DFT results

RPBE gives a (0001)-oriented Ge1 Mn1 Pd1 surface (space group P-62m) a RPBE ΔE_ads(*H) of -0.22 eV.
r²SCAN predicts that B1 Ni3 Sr1 (space group Imma) has a D_calc of 6.22 g/cm3, an energy above the lowest-energy combination of other phases of 28 meV atom⁻¹, a cohesive energy E_c of 4.60 eV per atom and a total density of states (TDOS) at E_F of 0.39 per eV per atom.
r²SCAN gives As1 B2 Ir5 Mg2 (space group P4/mbm) a D_calc of 14.05 g/cm3, an energy above the lowest-energy combination of other phases of 22 meV atom⁻¹, a cohesive energy E_c of 5.89 eV per atom and a total density of states (TDOS) at E_F of 0.27 per eV per atom.
r²SCAN predicts that Ge2 Nb3 (space group P4/mbm) has a D_calc of 8.42 g/cm3, an energy above the lowest-energy combination of other phases of 42 meV atom⁻¹, a cohesive energy E_c of 5.90 eV per atom and a total density of states (TDOS) at E_F of 0.61 per eV per atom.